DFT results

Mg₂Cd₂SSe₃ (No. 156) was studied in PBEsol+D3(BJ), where its calculated Eg equals 1.15 eV.